Computed values

Q: What does r²SCAN+U give for a random substitutional alloy of LuV0.75Mn0.25O3 (Pnma)?
A: The volume is 11.0 A^3/atom.